Calculated properties

* Ga4BP5 [R3m]: PBEsol electron effective mass 0.24 electron masses